[PET-OMat-S (machine-learned potential)] TiNiCo5 in P4/mmm: energy of formation = 0.15 eV per atom